DFT results

| Compound | Symmetry | System | Functional | Result |
|---|---|---|---|---|
| iron (Fe) | - | (0001) surface slab, ~8 Å thick, outermost Fe replaced by Ni | HSE06 | density of states within about 0.2 eV of the Fermi energy 0.392 states/eV per atom; spin polarisation of the electronic states near the Fermi level -51.32 %; maximum site-projected spin moment 2.948 μB |
| tetragonal Ti2Co2Pd | #127 | (100) facet, 10.1 Å thick | HSE06 | density of states within about 0.2 eV of the Fermi energy 0.599 states/eV per atom |
| hexagonal MgV4GaC2 | #187 | (11-20) facet, 5.8 Å thick | r²SCAN+D3(BJ)-ATM | density of states within about 0.2 eV of the Fermi energy 0.678 states/eV per atom |
| Mg2La3In | P4/mmm | (110) surface, 11.0 Å film | HISS | density of states within about 0.2 eV of the Fermi energy 0.838 states/eV per atom |